DFT results

Calculations on rhombohedral InBN₂ in R3m, #160 with PBE yield an electron effective mass m* of 0.12 mₑ.
With PBEsol, we obtain for orthorhombic ordered Zr₀.₇₅Hf₀.₂₅O₂ in Pmm2, #25 (uniaxially strained by -0.75% along [100]) an electron effective mass m* of 0.79 mₑ.
With GFN1-xTB (tight binding), we obtain for an atomically thin sheet of platinum diselenide (PtSe₂) (in-plane uniaxial ε = +1%, ⊥ shortest lattice translation) (remark: doubtful) an electron effective mass m* of 0.44 mₑ.
With PBEsol, we obtain for tetragonal Tl₂Na₂PBr in P4mm, #99 (remark: doubtful: the gap is so narrow that the bands may be inverted) an electron effective mass m* of 0.32 mₑ.
Calculations on orthorhombic ordered W₀.₇₅Mo₀.₂₅Se₁.₅Te₀.₅ in Pmm2, #25 with PBE yield an electron effective mass m* of 0.60 mₑ.
With PBEsol, we obtain for monoclinic ScGaAl₄N₆ in Cm, #8 an electron effective mass m* of 0.31 mₑ.
With PBEsol, we obtain for hexagonal Sc₂YAlO₆ in P6̄m2, #187 an electron effective mass m* of 0.62 mₑ.
With PBEsol+D3(BJ), we obtain for Al3InN4 in Pm-3m (at 6 GPa) an electron effective mass m* of 0.36 mₑ.
With LDA, we obtain for KTlH4N2 in Pm an electron effective mass m* of 0.48 mₑ.
Calculations on an atomically thin sheet of ordered BiBr₀.₅I₀.₅Cl₂ (+1% in-plane biaxial strain) with GLLB-SC yield an electron effective mass m* of 0.81 mₑ.
With PBE+D4, we obtain for trigonal Cd₂ZnCl₆ in P3̄m1, #164 an electron effective mass m* of 0.37 mₑ.
With mBJ, we obtain for tetragonal ordered Ba₀.₅Ca₀.₅HfO₃ in P4/mmm, #123 (cell parameters taken from BaCaTi₂O₆) an electron effective mass m* of 0.52 mₑ.
With revPBE, we obtain for orthorhombic ordered Cd₀.₅Zn₀.₅Se₀.₇₅Te₀.₂₅ in Pmm2, #25 an electron effective mass m* of 0.07 mₑ.
Calculations on MgS in P63mc with PBE yield an electron effective mass m* of 0.26 mₑ.
Calculations on a sheet of PbSnO2 (+2% uniaxial strain in its plane, at right angles to a shortest lattice vector) with PBE yield an electron effective mass m* of 0.48 mₑ.
With PBEsol, we obtain for orthorhombic Pb₂ZrSnO₆ in Amm2, #38 (-2.25% (100) biaxial strain) an electron effective mass m* of 0.30 mₑ.
Calculations on rhombohedral Hf₃SSe₅ in R3, #146 (-1% (0001) biaxial strain) with r²SCAN+D3(BJ) yield an electron effective mass m* of 0.47 mₑ.
With PBEsol, we obtain for monoclinic ordered MgSnS₁.₅Se₀.₅ in Pm, #6 an electron effective mass m* of 0.30 mₑ.
Calculations on ScAlTa2O8 in Imm2 with LDA yield an electron effective mass m* of 0.88 mₑ.
Calculations on rhombohedral ordered In₀.₅Al₀.₅ScO₃ in R3, #146 (+1.5% biaxial strain parallel to (0001), zero out-of-plane strain) with PBEsol yield an electron effective mass m* of 0.44 mₑ.
Calculations on trigonal Mg₃CdZn₂O₆ in P3m1, #156 with LDA yield an electron effective mass m* of 0.24 mₑ.
Calculations on calcite calcium carbonate in R3̄c, #167 with r²SCAN+D4 yield an electron effective mass m* of 1.84 mₑ.
With PBEsol, we obtain for tetragonal barium zirconate (BaZrO₃) in I4/mcm, #140 (cell parameters taken from SrZrO₃) an electron effective mass m* of 0.51 mₑ.
With r2SCAN, we obtain for HfZrSi2O8 in P2 an electron effective mass m* of 0.98 mₑ.
With PW91, we obtain for rhombohedral ordered Cd₀.₂Mg₀.₈S in R3m, #160 an electron effective mass m* of 0.24 mₑ.
Calculations on orthorhombic SnCdO₂ in Cmc2₁, #36 with LDA (remark: doubtful: the gap is so narrow that the bands may be inverted) yield an electron effective mass m* of 0.24 mₑ.
With PBEsol, we obtain for LiBiO3 in R-3c (on the lattice of LiNbO3) an electron effective mass m* of 0.57 mₑ.
Calculations on SrGaAlTe4 in I222 with LDA yield an electron effective mass m* of 0.20 mₑ.
With r2SCAN, we obtain for Sr2HfSnO6 in P4/mcc an electron effective mass m* of 0.45 mₑ.
With LDA, we obtain for HfZrO4 in P21/m (+1% uniaxial strain along [100]) an electron effective mass m* of 0.83 mₑ.
With PBE, we obtain for KHfPBr2 in P-6m2 an electron effective mass m* of 1.18 mₑ.
With PBEsol, we obtain for monoclinic silver carbonate (uniaxial ε_[010] = -2.4%, ε⊥ = 0) an electron effective mass m* of 0.84 mₑ.